* beta-Ga2O3 (C2/m), Be on Ga's site, charge +1, spin 1, on the Ga site with 4 O at a mean 1.84 Å, about C1 symmetry, nucleus: O with 1 Be at 1.79 Å and 2 Ga at 2.15 to 2.18 Å, with the most spin: DD-PBE0 on HSE06 geometries (remark: a lower, rearranged state exists) isotropic ¹⁷O hyperfine coupling a -28.7 MHz, axial ¹⁷O hyperfine coupling b (A∥ = a + 2b) -66.4 MHz, quadrupole coupling eQVzz/h of ¹⁷O -14.3 MHz, net spin on the atom (in its Voronoi cell) 0.934 electrons
* In-Ga-Zn oxide (amorphous, 1:2:1 metal atomic ratio), Ga atom (bonded to 5 O; 3.71 Å from the defect) at an O vacancy holding one H (charge +1; as H on metal; the missing O was bonded to 1 In and 2 Zn; nearest metals Zn at 1.9 Å, In at 1.9 Å, Zn at 1.9 Å, Ga at 3.5 Å and Ga at 3.7 Å): LAK on r²SCAN geometries (remark: such values missed their lab check; a learned potential made the glass; includes a lasting rearrangement of the glass) quadrupole coupling C_Q of ⁷¹Ga 16.4 MHz
* Ge, fluorine interstitial defect complexed with a fluorine interstitial defect, at the measured lattice, charge 0, C2h symmetry, local vibrational mode: the highest of 4, shared by the defect's F and F: DFT (PBEsol) (remark: the cell may be too small) harmonic wavenumber (64-site cell, one k-point) 413 cm-1
* short-circuited MoN/wz-Al₀.₈₆B₀.₁₄N/MoN heterostructure (Mo-terminated electrodes, all layers (0001)-oriented), thickness 8 cation planes, zigzag-chain ordered alloy (minority cation), NiAs-type MoN electrodes strained to the film's lattice, monodomain: r²SCAN+rVV10 (remark: not checked against measurements; the electrode is strained by up to 6.4%; an interface reacted) out-of-plane polarization in the film's middle as a share of the bulk's 101 %
* gas-phase dissociative ionization e⁻ + Ru(MeCp)H → Ru(MeCp) + H⁺ + 2 e⁻: CCSD(T)//ωB97X-D3(BJ) (remark: not checked against measurements; some of this molecule's thresholds have a large triples correction) thermochemical threshold energy at 0 K 16.93 eV
* P loss from adsorbed MoP(PF₃)₂ to give Mo(PF₃)₂* and P* on β-Mo₂N(001) with Mo/N termination: optB88-vdW//rev-vdW-DF2 (remark: the same calculation in rev-vdW-DF2 missed its lab check; the saddle has no imaginary mode on a rigid slab) activation barrier from the adsorbed reactant 0.07 eV
* atomic O adsorbed on Si/Ti-terminated C54-TiSi2(131) (axes a < b < c): RPBE//rev-vdW-DF2 (remark: the same calculation in rev-vdW-DF2 missed its lab check) formation energy (against H2O(g) and H2(g)) -1.49 eV
* reaction HCOOH* → HCO* + OH* on Rh(111) precovered with 1.3 hfac per nm², 1.57 nm² cell, hfac: hexafluoroacetylacetonate: rev-vdW-DF2 (remark: the barrier may be too high, as the path starts above the reactants' lowest state) C-O distance in the transition state (breaking bond) 2.02 Å, magnitude of the transition state's imaginary frequency (rigid slab) 266 cm-1, net Bader charge on the adsorbate in the transition state -0.48 e, zero-point correction to the forward barrier -0.08 eV
* amorphous silicon oxycarbide with 9% C and no H (modelled as Si42C10O64), reaction Si-C + CH3OH → Si-OCH3 + H-C of one molecule with one Si-C bond, at one 1.92 Å bond picked as typical, with the attacked Si bonded to 2 O and 2 C, and the leaving C to 4 Si at angles of 100°, 110° and 113° to the bond: r²SCAN on r²SCAN+rVV10 geometries (remark: barely checked against measurements; the glass is a bond-switching model; probably about 0.2 eV too low, to judge by coupled cluster on molecules) transition-state energy (relative to the free gas and the empty glass) 3.58 eV, activation barrier (from the molecule's lowest state beside the bond) 3.88 eV
* the aqueous cleavage of the In-N bond of InF2(H2O)-NHIn(OH)2(H2O) (a cluster model of InN) by HCl, 3 further explicit waters, etchant at 1 mol/L, its parts already together, a path on which the metal first binds the new group: ωB97M-V/C-PCM//B3LYP-D4 (remark: this method missed its lab check; the change with temperature is unreliable; the metal has fewer neighbors than in many solids, so may react far more easily than its film; the metal may hold too few waters; ωB97M-V's barriers on metals are below measured ones; forms with a further bridge, which can be much lower, were left out) log10 of the Eyring rate per bond in s⁻¹ (80 °C, 1 mol/L of preassociated etchant) 0.8
* bare Si0.5Ge0.5(100), with buckled dimers (p(2×2)), Mo atom (bonded to 2 O and 2 Cl, and to Ge of the surface) of intact adsorbed MoO2Cl2, coverage 0.82 per nm²: r²SCAN ΔSCF on r²SCAN+rVV10 geometries (remark: not checked against measurements; one random arrangement of the alloy; at best metastable, as a reacted form is lower; less sure for a transition metal in a compound) initial-state part of the Mo 3d5/2 shift (relative to Mo bonded to 2 O and 2 Cl in gaseous MoO2Cl2) -0.42 eV
* ordered Mg₀.₅Zn₀.₅O (Pmc2₁, orthorhombic), chromium replacing magnesium, ordered alloy: r²SCAN with HSE06 band edges (remark: this method missed its lab check on levels) zero phonon line (hole capture at charge +1) 2.16 eV, relaxation energy (hole capture at charge +1) 1.18 eV, mean phonon energy (hole capture at charge +1) 66 meV, lower bound on the Huang Rhys factor (hole capture at charge +1) 17.9, classical barrier to nonradiative capture (hole capture at charge +1) 0.21 eV, emission width at 300 K (hole capture at charge +1) 0.71 eV
* PtAl₂ (Fm3̄m, cubic), B bound to the Pt vacancy, relative to the defect-free crystal, B adjacent to 8 Al, B₂H₆ as B source and H₂ as by-product, pure Pt as reservoir for the removed Pt: RPBE on rescaled r²SCAN geometries (remark: not checked against measurements) solution energy (without zero-point energy) 2.75 eV, solution energy (with zero-point energy from r2SCAN) 2.39 eV
* zinc-blende AlAs (F-43m), O on As's site, net spin 1 μB at charge 0 and 0 μB at charge -1: DD-r²SCAN (remark: one vibration describes it poorly; from an extrapolated curve; such barriers missed their lab check, and real ones can be far lower) classical capture barrier from the configuration-coordinate curves (hole capture at charge -1) 0.32 eV
* amorphous indium gallium oxide with an atomic In:Ga ratio of 1:2, O atom (bonded to 1 In and 3 Ga; 3.73 Å from the defect) at an O vacancy (charge 0; the missing O was bonded to 3 In and 1 Ga; nearest metals Ga at 1.8 Å, In at 2.0 Å, In at 2.0 Å, In at 2.8 Å and In at 3.6 Å): r2SCAN meta-GGA (remark: not checked against measurements; a learned potential made the glass; with the core hole its sign may differ) initial-state O 1s binding-energy shift (relative to its element's mean in the defect-free film) 0.06 eV, initial-state O 1s binding-energy shift (relative to the same atom without the defect) -0.05 eV
* gas-phase abstraction Nb(N(CH₃)₂)5 + CH₃ → Nb(CH₃NCH₂)(N(CH₃)₂)4 + CH₄: PBE0-D3(BJ)//ωB97X-D3(BJ) (remark: the same calculation in ωB97M-V missed its lab check on activation energies) activation enthalpy at 298 K (from separated reactants, doublet path) 13.5 kJ/mol
* Sb₂Te₃, Sb PKA, tetradymite structure, PKA bonded to 6 Te, 140-atom supercell at 0 K, r2SCAN+rVV10 lattice constants, recoil direction [-0.07 1 -0.93 -0.04], 44° off the nearest bond direction, impact parameter 2.0 Å to the Sb atom 3.8 Å ahead, single trajectory at a PKA energy of 9.95 eV: RPBE on r²SCAN geometries (remark: not checked against measurements) potential energy over the perfect crystal's (at the trajectory's highest frame) 6.65 eV
* monoclinic (P21/c) ZrO2 with Nb on 6.25% of the cation sites and N on 3.12% of the anion sites, stress-free, one quasi-random Zr30Nb2O62N2 cell: HSE06 on r²SCAN+rVV10 geometries (remark: not checked against measurements) calculated band gap (counting any defect levels) 4.4 eV
* a-InGaZnO₄ with 6.9 surface OH sites per nm², band of the bend of OH bonded to Ga (one mode per cell) at the reacting site before the step O-H* + SiH3(NiPr2) → O-SiH3* + HNiPr2, in-plane cell area of 1.2 nm²: DFT (PBEsol) (remark: not checked against measurements; one small patch, and a learned potential made the glass; rough, from few k-points) infrared intensity (per cell, summed over both in-plane directions) 94 km/mol
* GaN, beryllium replacing gallium complexed with aluminum replacing gallium, charge 0, spin 1/2, about Cs symmetry, nucleus: Ga with 4 N at 1.94 to 1.95 Å, 4.39 Å from the atom with the most spin, mean of 2 alike: DD-PBE0 on HSE06 geometries (remark: the isotropic part lacks core polarization) isotropic ⁶⁹Ga hyperfine coupling a -7.15 MHz, axial ⁶⁹Ga hyperfine coupling b (A∥ = a + 2b) 0.81 MHz
* reaction 13 Al(CH3CH(CH2)CH3)3(g) + 3 [CuI]3(g) → Cu9Al4(s) + 9 Al(CH3CH(CH2)CH3)2I(g) + 21 CH3C(CH2)CH3(g) + 21/2 H2(g): rev-vdW-DF2 (remark: this method missed its lab check, putting depositions too far uphill) electronic reaction energy 2.86 eV, reaction free energy with each gas at 1 bar (200 °C) -17.29 eV, reaction free energy with each gas at 1 bar (300 °C) -20.87 eV, reaction free energy with each gas at 1 bar (400 °C) -24.48 eV
* β-Si₃N₄(0001) with 6.0 × 10¹⁴ NH₂/cm² and 6.0 × 10¹⁴ NH/cm², etch step (*N)2(*NH)Si(OH) + HCl(g) → (*N)2(*NH)SiCl + H2O(g) (HCl replacing OH), simulation cell of 1.50 nm²: transition-state theory on RPBE//r²SCAN+rVV10 (remark: r2SCAN+rVV10 missed its lab check on barriers; a higher saddle may lie on the way) log10 of the rate of crossing the barrier in s⁻¹ (from the gas at 1 Torr, per free site, 250 °C) -16.8, log10 of the rate of crossing the barrier in s⁻¹ (from the gas at 1 Torr, per free site, 600 °C) -8.9
* cleavage of adsorbed CH₃NC(CH₃)(O)NCH₃ into a surface-bound N,N'-dimethylacetamidinate ligand and one oxygen adatom on Co(0001), Me-amd: N,N'-dimethylacetamidinate: RPBE//rev-vdW-DF2 activation barrier from the adsorbed reactant 0.17 eV
* α-cristobalite SiO₂(101) slab with 4.9 single Si–OH groups per square nanometer of surface, reaction Si-O-H* + SiCl4 → Si-O-SiCl3* + HCl (next cycle's ligand exchange; following O-H* + SiCl4 → O-SiCl3* + HCl and then O-SiCl3* + H2O → O-SiCl2(OH)* + HCl and then O-SiCl2(OH)* + H2O → O-SiCl(OH)2* + HCl and then O-SiCl(OH)2* + H2O → O-Si(OH)3* + HCl; the grafted Si is bonded to one O of the surface), in-plane supercell area of 1.63 nm²: transition-state theory on HSE06-D3(BJ)//r²SCAN+rVV10 (remark: r2SCAN+rVV10 missed its lab check on barriers; a higher saddle may lie on the way) log10 of the rate of crossing the barrier in s⁻¹ (from the gas at 1 Torr, per free site, 100 °C) -3.8, log10 of the rate of crossing the barrier in s⁻¹ (from the gas at 1 Torr, per free site, 200 °C) -2.8, log10 of the rate of crossing the barrier in s⁻¹ (from the gas at 1 Torr, per free site, 300 °C) -2.1, log10 of the rate of crossing the barrier in s⁻¹ (from the gas at 1 Torr, per free site, 400 °C) -1.6, log10 of the rate constant of crossing the barrier in s⁻¹ (from the adsorbed state, 100 °C) 0.8, log10 of the rate constant of crossing the barrier in s⁻¹ (from the adsorbed state, 200 °C) 3.1